DFT results

According to HSE06, Sr2Sc2Ge2O [I4/mmm] (remark: without scattering by electrons; metallic, and in good metals electrons carry most of the heat; the lattice part leaves out scattering by electrons, so may be too high) has a phonon thermal conductivity along a at 300 K from the BTE with HSE06 force constants of 8.62 W/(m K), a b-axis lattice thermal conductivity at 300 K (HSE06, phonon BTE) of 8.62 W/(m K), a lattice thermal cond. κ_latt ∥ c (T = 300 K, HSE06, Boltzmann eq.) of 2.58 W/(m K), an average lattice thermal conductivity without isotope scattering at 300 K from the Boltzmann transport equation using HSE06 of 6.74 W/(m K) and a lattice thermal conductivity along the most conductive direction at 300 K from the Boltzmann transport equation with HSE06 of 8.62 W/(m K).